DFT results

DFT-r2SCAN gives BaRhPd2Ga4 in R-3m a density of states N(E) averaged over approximately E<sub>F</sub> ± 0.4 eV of 0.407 states/eV per atom.

BLYP predicts that a (1 1 0)-oriented surface of Cs<sub>2</sub>KIrF<sub>6</sub> in Fm-3m (12.8 Å film) has a surface energy of 0.38 J/m2.